DFT results

We ran a learned potential, harmonic, on a structure that the potential relaxed and DFT didn't on Cs4Sb2S5 [C2] and found that its lowest optical phonon at Γ (negative if imaginary) by a learned potential is 31 cm⁻¹, its highest phonon at Γ without the LO shift by a learned potential is 376 cm⁻¹, its lowest phonon among the waves that double the cell (negative if imaginary) by a learned potential is 17 cm⁻¹, its most imaginary phonon (negative, or 0 if there is none) by a learned potential is 0 cm⁻¹, its top of the phonon spectrum by a learned potential is 384 cm⁻¹ and its mean phonon frequency by a learned potential is 131 cm⁻¹. We ran PET-OMat, harmonic (on a structure that the potential relaxed and DFT didn't) on K2NiF5 [P4/mmm] and found that its lowest optical phonon at Γ (negative if imaginary) by a learned potential is 83 cm⁻¹, its highest phonon at Γ without the LO shift by a learned potential is 559 cm⁻¹, its lowest phonon among the waves that double the cell (negative if imaginary) by a learned potential is 15 cm⁻¹, its most imaginary phonon (negative, or 0 if there is none) by a learned potential is 0 cm⁻¹, its top of the phonon spectrum by a learned potential is 593 cm⁻¹ and its mean phonon frequency by a learned potential is 232 cm⁻¹. When Cs2PtPo2 [Immm] is calculated with PET-MAD, harmonic (on a structure that the potential relaxed and DFT didn't), the lowest optical phonon at Γ (negative if imaginary) by a learned potential is 36 cm⁻¹, the highest phonon at Γ without the LO shift by a learned potential is 138 cm⁻¹, the lowest phonon among the waves that double the cell (negative if imaginary) by a learned potential is 19 cm⁻¹, the most imaginary phonon (negative, or 0 if there is none) by a learned potential is 0 cm⁻¹, the top of the phonon spectrum by a learned potential is 138 cm⁻¹ and the mean phonon frequency by a learned potential is 70 cm⁻¹. We ran PET-MAD, harmonic (on a structure that the potential relaxed and DFT didn't) on PbZrF8 [Pc] and found that its lowest optical phonon at Γ (negative if imaginary) by a learned potential is 83 cm⁻¹, its highest phonon at Γ without the LO shift by a learned potential is 620 cm⁻¹, its lowest phonon among the waves that double the cell (negative if imaginary) by a learned potential is 31 cm⁻¹, its most imaginary phonon (negative, or 0 if there is none) by a learned potential is 0 cm⁻¹, its top of the phonon spectrum by a learned potential is 629 cm⁻¹ and its mean phonon frequency by a learned potential is 281 cm⁻¹.